compound, space group, method, E_form [eV per atom]
Sr3(CN2)2Te, P-3m1, r2SCAN, -1.12